Formula; Symmetry; Case; Method; Remark; Result
Nb2W3Mo4; P-3m1; (10-10) facet, 7.7 Å film; PET-MAD-S 1.6 (machine-learned potential); -; E_surf 3.33 J/m^2
SrMg2Rh2; P4/mbm; (1 0 0) facet, 11.6 Å film; DFT (PBEsol); -; electron work function 3.91 eV
MgHf2Ni2; -; (100)-cut slab, about 7 Å thick (on the ordered crystal's own axes), with Zr for the outermost Hf; HSE06 hybrid DFT; -; electron work function 3.79 eV
Sr2TeBr2; P-3m1; neutral vacancy on the Br sublattice (V_Br), 30-atom cell; rev-vdW-DF2; -; "total spin moment per cell 1 Bohr magnetons; max. atomic spin moment m_s 0.040 Bohr magnetons"
TaNiGe; Pnma; -; DFT (PBEsol); -; electronic DOS in a window of about ±0.4 eV centered on the Fermi energy 0.547 states/eV per atom
TlGaO2; Ima2; (0 1 0) facet, 8.0 Å film; HISS; -; electron affinity (EA) 2.02 eV
V6WO12; R-3; -; r2SCAN+rVV10; -; computed band-gap energy 0.00 eV
Pt2CuIn4; R-3m; (10-11) facet, 11.0 Å film; HSE06 hybrid DFT; doubtful: it includes the strain energy of another functional's geometry; E_surf 0.77 J/m^2